Simulation summary

An In atom (neighbours O at 2.08, 2.09, 2.15, 2.28 and 2.31 Å; H at 2.03 Å; nearest metal In at 3.05 Å; 2.03 Å from the defect) with the most spin in its sphere at an O vacancy holding two H (charge +1; as H2; the missing O was bonded to 2 In, 1 Ga and 1 Zn; nearest metals Zn at 2.3 Å, In at 2.3 Å, In at 2.5 Å, Ga at 2.5 Å and In at 3.3 Å) in a-InGaZnO (In:Ga:Zn = 1:2:1) was studied in r2SCAN (remark: not checked against measurements; a learned potential made the glass; this method's Ga and In couplings were 30 to 70% too small in two measured radicals; the isotropic part lacks core polarization; this form is never the stable one in HSE06), where its A_iso(¹¹⁵In) equals 1402 MHz, its ¹¹⁵In A-tensor principal value (smallest by absolute value) equals 1350 MHz, its ¹¹⁵In hyperfine interaction along the principal axis of second-strongest coupling equals 1358 MHz and its ¹¹⁵In hyperfine interaction along the principal axis of strongest coupling equals 1499 MHz.

Within scalar-relativistic MP2, the Ne–Te pair (neutral atoms, isolated) (lowest electronic state found, head-on collision, by centre-of-mass energy) (remark: not checked against measurements) is found to have a distance of closest approach at 1000 eV of 0.502 Å and a distance of closest approach at 3000 eV of 0.3334 Å.

a palladium adatom on molybdenum (110) (unreacted with the surface) was studied in RPBE (remark: the same calculation in r2SCAN+rVV10 missed its lab check), where its energy gain on adsorption of an isolated atom, E(slab) + E(free atom) − E(adatom/slab) equals 3.76 eV.

2,2,6,6-tetramethyl-3,5-heptanedione (enol) adsorbed on amorphous SiO2 with 4.1 Si-CH3 per nm² (coverage 0.34 per nm², intact) was studied in RPBE-D3//r2SCAN+rVV10 (remark: not checked against measurements; one small patch, and a learned potential made the glass; at best metastable, as a reacted form is lower in r2SCAN+rVV10), where its E_ads (negative for stable adsorption) equals -0.70 eV.

Within HSE06 (relaxed in HSE06), an interstitial N2 molecule in a-InZnO with In:Zn = 5:1 (at a site beside a void where it rests at charge 0 as an N2 molecule, with N bonded to no metal, and N bonded to no metal, Fermi level at the conduction band minimum, against N2 gas) (remark: a learned potential made the glass; not checked against measurements; without dispersion; one site in one model) is found to have a formation energy in charge state 0 of 0.76 eV.

Within CCSD(T)//ωB97X-D3(BJ), the gas-phase dissociation Al(OMe)3 → Al(OMe)2 + OCH3 (remark: not checked against measurements) is found to have a BDE at 0 K of 4.97 eV.

Within r2SCAN, t-Hf0.5Zr0.5O2:Sc (P42/nmc) with 6.25% Sc on the cation sublattice and 1.56% charge-compensating V_O on the O sublattice (clamped to the polar phase's (111) plane at +1% biaxial strain, in its own lowest orientation, one quasi-random Hf15Zr15Sc2O63 cell) (remark: the same calculation in r2SCAN+rVV10 missed its lab check; the tetragonal cell is distorted, and is tetragonal only on average; functionals disagree widely) is found to have a mean static dielectric constant at fixed strain of 36.4, a static permittivity normal to the film at fixed strain, with its fourfold axis at about 55° to the film's normal of 31.7, a lowest principal clamped static permittivity ε^S of 18.9, an intermediate principal static dielectric constant at constant strain of 38.8 and a highest principal static k value at fixed strain of 51.5.

H-decorated O vacancy near the interface of amorphous Al2O3 on amorphous InGaZn4O7 (0.7 Å into the amorphous Al2O3 from interface 1) was studied in r2SCAN (remark: one site in one model; includes a wider rearrangement of the stack; a lower structure may be missing; the passivant doesn't stay bonded at the defect; its depth differs with its charge; not checked against measurements), where its energy gain on capture of a free H atom (positive if bound) without change of the charge state +2 equals 0.93 eV, its Eb(H) at EF = EV of a-InGaZn4O7 (vs. free H atom, Eb > 0 means bound) equals 4.68 eV, its Eb(H) at EF = midgap of a-InGaZn4O7 (vs. free H atom, Eb > 0 means bound) equals 4.02 eV and its Eb(H) at EF = EC of a-InGaZn4O7 (vs. free H atom, Eb > 0 means bound) equals 3.36 eV.

monoclinic (P21/c) ZrO2 with Ce on 6.25% of the cation sites (clamped to the polar phase's (001) plane at -3% biaxial strain, in its own lowest orientation, one quasi-random Zr30Ce2O64 cell) was studied in PBEsol (remark: not checked against measurements; the monoclinic phase is strongly distorted), where its mean static dielectric constant at fixed strain equals 21.2, its static κ normal to the film at fixed strain, long axis out-of-plane, 2-fold axis in-plane equals 19.2, its mean optical dielectric constant equals 5.45, its lowest principal clamped static permittivity ε^S equals 18.8, its intermediate principal static dielectric constant at constant strain equals 20.0 and its highest principal static k value at fixed strain equals 24.6.

half-Heusler MgPtSb (No. 216) was studied in r2SCAN (remark: not checked against measurements), where its squared Drude plasma energy equals 39.5 eV².

The (001) face of Al3Nb (No. 139) (outer planes as cut: Al2/AlNb/Al2/AlNb at depths of 0.0/2.2/4.3/6.5 Å, axes: 3.8 × 3.8 × 8.6 Å) was studied in rev-vdW-DF2 (remark: not checked against measurements), where its work function φ equals 4.41 eV.

The reaction Si-CH3 + HF → Si-F + CH4 of one molecule with one Si-CH3 bond in methyl-terminated OSG (SiCOH) with Me/Si ≈ 0.67 (Si27C18O45H54 cell) (at one 1.84 Å bond picked for a low product, with the attacked Si bonded to 3 O and 1 C, and the leaving C to 3 H and 1 Si at angles of 107°, 112° and 113° to the bond) was studied in PBE0-D3(BJ) on r2SCAN+rVV10 geometries (remark: not checked against measurements; the glass is a bond-switching model), where its initial-state energy (molecule next to the bond) referenced to the free gas and the bare glass equals -0.18 eV.